Computed values

| Formula | Case | Functional | Remark | Share of sites most stable in charge state +1 [%] |
|---|---|---|---|---|
| interstitial hydrogen in amorphous indium antimony oxide (In:Sb = 5:1) | 12 sites able to capture electrons sampled, E_F − E_CBM = 0 | DFT-r2SCAN | a learned potential made the glass; not checked against measurements | 100 |
| H_O in a-InSiO (In:Si = 5:1) | 11 sites able to capture electrons sampled, E_F − E_CBM = 0 | HISS | a learned potential made the glass; not checked against measurements | 100 |
| H at an interstitial site in a-SnO₂ | 18 sites able to capture electrons sampled, E_F − E_CBM = 0 | DFT-r2SCAN | a learned potential made the glass; not checked against measurements | 100 |
| hydrogen interstitial (H_i) in a-In-Mg-Zn-O with In:Mg:Zn = 3:1:2 | 12 sites able to capture electrons sampled, E_F − E_CBM = 0 | DFT-r2SCAN | a learned potential made the glass; not checked against measurements | 100 |